First-principles data

Crystal & Symmetry & Case & Method & Remark & Result \\
\hline
PtFe & - & thin (110)-oriented layer, ≈8-Å-thick layer & WC & - & electron work function 4.88 eV \\
Al$_{3}$Ga$_{3}$AsP$_{5}$ & Cm & - & r2SCAN+D3(BJ) & doubtful & effective mass of electrons 0.36 mₑ \\
Ga3AlN2P2 & P3m1 & neutral N vacancy (next to 4 Ga), 32-atom cell, from the pure elements & PET-OMAD-S (machine-learned potential) & - & energy of formation 2.07 eV \\
ordered Ge$_{0.5}$Si$_{2.5}$N$_{4}$ & Pm & substitutional O on the N site (O$_{\mathrm{N}}$) (site 5 of 8), site fraction 1/16 & MACE-MPA-0 (machine-learned potential) & - & energy of substitution -1.75 eV \\